## metal-ferroelectric-metal stack of (001)-oriented P4mm BaTiO3 and Pt(001) electrodes at zero bias, 21 cation planes thick, ending in BaO, fcc Pt strained to fit the film, abrupt single-domain model
PBEsol on r2SCAN+rVV10 geometries results
remark: the same calculation in HSE06 missed its lab check
Schottky barrier for electrons Φ_Bn (P away from the contact): 0.48 eV
electron barrier height for polarization directed toward the interface: 0.88 eV
hole injection barrier at the electrode from which the polarization points away: 1.35 eV
Schottky barrier for holes Φ_Bp (P toward the contact): 0.95 eV

## HF2⁻-mediated Si–N bond breaking in the Si(NH2)2F-NHSiH3 cluster model of silicon nitride in water, 6 further explicit waters, etchant at 1 mol/L, an alternative to the lowest path found, associative path
ωB97M-V/C-PCM//B3LYP-D4 results
remark: this method missed its lab check; ωB97M-V's Si-N barriers are far below those from measured etch rates
Gibbs energy of activation at 25 °C taken as the largest increase from the reactants or any preceding minimum: 63.9 kJ/mol

## (2×1)-reconstructed Si(100) surface with each dimer atom capped by one Cl, O atom (in C4H12HfO4; bonded to C and Hf, and to Si of the surface; one of 2 alike) of reacted Hf(OMe)4 (turned into C4H12Cl2HfO4 (with Cl2 from the slab, on Si)), coverage 0.85 per nm²
HSE06 ΔSCF on r2SCAN+rVV10 geometries results
remark: its lab check passed, but had no case like this; other products may be lower
binding energy E_b of the oxygen 1s level with respect to the vacuum level of the surface without adsorbates (calibrated to one measured line): 537.91 eV

## In2O3 in the amorphous phase, O atom (neighbours In at 2.08 Å (which has 6 O), In at 2.13 Å (6 O), In at 2.27 Å (5 O), In at 2.29 Å (6 O)), defect-free, quenched sample 4
HSE06 ΔSCF on r2SCAN geometries results
remark: not checked against measurements; a learned potential made the glass
O 1s BE shift vs. mean O BE of the defect-free film: 0.17 eV

## zinc-blende gallium phosphide, tungsten at the gallium position (WGa), charge -1, no free-carrier scattering, 1e20 defects/cm³
HSE06 (partly with r2SCAN force constants) + T-matrix and Boltzmann transport results
remark: the same calculation in r2SCAN missed its lab check on dopants that give free carriers; the defect's scattering is probably a little low; from a small supercell, whose images affect the defect strongly
average rate of phonon scattering by defects at 0.5 THz: 0.026 ns⁻¹
average rate of phonon scattering by defects at 1 THz: 0.48 ns⁻¹
average rate of phonon scattering by defects at 1.5 THz: 3.3 ns⁻¹
average rate of phonon scattering by defects at 2 THz: 21 ns⁻¹
average rate of phonon scattering by defects at 3 THz: 60 ns⁻¹

## InGaZnO4 in the amorphous phase, In atom (with a share of the trapped electrons; neighbours O at 2.13, 2.20, 2.29 and 2.33 Å; nearest metal Zn at 2.66 Å; 1.62 Å from the defect) at an O vacancy (charge 0; the missing O was bonded to 1 In, 2 Ga and 1 Zn; nearest metals In at 1.6 Å, Zn at 2.0 Å, Ga at 2.3 Å, Ga at 2.5 Å and Ga at 2.8 Å)
r2SCAN results
remark: not checked against measurements; a learned potential made the glass; with the core hole its sign may differ
initial-state In 1s binding energy relative to the average for indium in the defect-free film: 0.05 eV
initial-state In 1s core-level binding energy shift relative to the same atom in the defect-free structure: 0.30 eV

## 2H-molybdenum ditelluride, indium at the molybdenum position (InMo)
HSE06 results
remark: not checked against measurements
ZPL position for electron capture by a center of charge 0: 0.72 eV
reorganization energy for electron capture by the q = 0 defect: 0.10 eV
mean phonon energy E_ph for capture of an electron by the 0 charge state: 15 meV
lower limit of the Huang-Rhys parameter for electron capture at q = 0: 6.5
classical ΔE_b for nonradiative electron capture at charge 0: 0.96 eV
emission peak energy for radiative electron capture in charge state 0: 0.62 eV

## hydroxylated m-ZrO2(-111) slab carrying 4.5 bridging OH per nm², reaction O-H* + Ru(EtCp)2 → O-Ru(EtCp)* + EtCpH (Ru(EtCp)2 = bis(ethylcyclopentadienyl)ruthenium) at a full inhibitor layer of butanethiol (bound by BuSH + OH* → C4H9S* + H2O; 3.0 per nm²), 1.33 nm² cell
rev-vdW-DF2//r2SCAN+rVV10 results
remark: not checked against measurements; from a constrained structure, not a true saddle
E_TS relative to the separated reactants: 2.85 eV
activation energy from the adsorbed state: 3.60 eV
shift of the transition-state energy by the inhibitor, inhibited less uninhibited surface, each at its best site: 1.97 eV